First-principles data

With PW6B95-D3(BJ)//ωB97X-D3(BJ), we obtain for the gas-phase reaction MoCp2 + Si(OOH)(OSiH3)3 → MoH(OOSi(OSiH3)3)Cp2 (second reactant: a molecular model of a hydroperoxide; surface modeled: silica) (remark: not checked against measurements) a reaction enthalpy at 298 K of -160.9 kJ/mol.